DFT results

PET-OMat-S+D3(BJ) (machine-learned potential) gives Ba2 O6 Ti1 Zr1 (space group P4/mmm) (+2% biaxial strain in the (100) plane) an energy relative to the unstrained structure of 10.95 meV atom⁻¹ and an average in-plane stress (tensile positive) of 6.111 GPa.